Computed values

the reaction CH3* + O* → CH2* + OH* on Mo(111) by optB88-vdW//rev-vdW-DF2 (remark: not checked against measurements) => reaction energy at infinite separation of the adsorbed species 0.54 eV
0.25 ML O(hcp)/Ru(0001) in the (2×2) phase, reaction HfCl4 → HfCl3* + Cl*, 1.01 nm² surface unit cell by optB88-vdW//r2SCAN+rVV10 (remark: not checked against measurements) => ΔE$_{r}$ for forming the adsorbed products from the non-interacting reactants, with the surface annealed -2.25 eV